{"compound": "(101)-oriented α-cristobalite SiO2 with a single-silanol surface concentration of 4.9 × 10¹⁴ cm⁻²", "system": "C atom (in C5H5Ru; bonded to H, 2 C and Ru; one of 5 alike) of the adsorbed product of the step O-H* + RuCp2 → O-Ru(C5H5)* + CpH, adsorption density 0.61 nm⁻²", "method": "r²SCAN ΔSCF on r²SCAN+rVV10 geometries", "remark": "its lab check passed, but had no case like this; the product may have lower forms", "core-level C 1s binding energy (from the vacuum level of the adsorbate-free surface, calibrated to one measured line) [eV]": 290.62}
{"compound": "gaseous dicarbonyl(cyclopentadienyl)(ethyl)ruthenium (RuCpEt(CO)2)", "system": "Ru atom (bonded to 8 C), isolated molecule", "method": "r²SCAN ΔSCF on r²SCAN+rVV10 geometries", "remark": "its lab check passed, but lacked some of these elements; its calibration, in a metal, may not carry over; less sure for a transition metal in a compound", "core-level Ru 3d5/2 binding energy (from the vacuum level, calibrated to one measured line) [eV]": 287.28}